Simulation summary

Calculations on MgGeN2 [R3m] with PET-MAD-S 1.6 (machine-learned potential) yield a bulk modulus B_0 of 136 GPa.
With r2SCAN+D3(BJ), we obtain for Zr3S4Se2 [C2/m] a softest optical mode frequency at q = 0 (negative if unstable) of 59.44 cm-1.
With DD-r2SCANH, we obtain for BaZrAs2O8 [C2/m, #12] (lattice fixed to that of BaTiAs2O8) a calculated band gap of 7.5 eV.
With PET-MAD-S 1.6 (machine-learned potential), we obtain for Ag3TaSe2Te2 [Cmm2, #35] a mean atomic volume of 32 Å³ per atom.
With DFT (r2SCAN), we obtain for CaHOF [R3m] (+1.6% biaxial strain in the (0001) plane, other dimensions held) a static k value of 5.
Calculations on BeZnS2 [P3m1] (-1% uniaxial strain along [1-100]) with DFT (r2SCAN) yield a calculated direct band gap of 3.781 eV.
With GFN1-xTB (tight binding), we obtain for Pb4SnSe3Te2 [R3m, #160] (remark: without LO-TO splitting) a highest Γ-point phonon frequency of 194 cm-1.
With DFT (r2SCAN), we obtain for RuCu [P4/nmm, #129] an in-plane ρλ product of 5.104 10⁻¹⁶ Ω m² and a ρλ figure of merit for c-axis transport of 11.29 10⁻¹⁶ Ω m².
Calculations on Ge4C [R3m, #160] ((0001) in-plane biaxial strain of +2%) with AM05 yield a density of states within about 0.2 eV of the Fermi energy of 0.109 states/eV per atom.
In the lab, unstrained ZrO2 (phase not stated) shows a band gap of 5.8 eV (indirect). Calculations on rutile-type zirconium oxide [P4_2/mnm, #136] ((001) in-plane biaxial strain of +3%) with HSE12s yield a calculated band gap of 5.3 eV.
With PET-OMat-S (machine-learned potential), we obtain for Al5As2P3 [R3m, #160] a mean atomic volume of 22 Å³ per atom.
With DFT (r2SCAN), we obtain for InGaAl3N5 [Imm2, #44] a softest optical mode frequency at q = 0 (negative if unstable) of 109.8 cm-1, an average high-frequency dielectric constant of 5.012 and a directionally averaged long-wavelength refractive index of 2.239.
With r2SCAN+D3(BJ)-ATM, we obtain for Au2Ca2BiSb [P-4m2] a density of states within about 0.4 eV of the Fermi energy of 0.084 states/eV per atom and an alloy formation enthalpy from the F-43m parent compounds AuCaBi and AuCaSb of 2.073 meV per atom.
Calculations on HfZrVN3 [P-6m2, #187] with PET-MAD-S 1.6 (machine-learned potential) yield an enthalpy of formation of -1.6 eV/atom.
With DFT (PBEsol), we obtain for HfZr2TaN4 [P3m1] a bulk modulus B_0 of 289 GPa.
With hybrid DFT (HSE06), we obtain for SrCaNH [R3m, #160] a calculated band gap of 2.9 eV.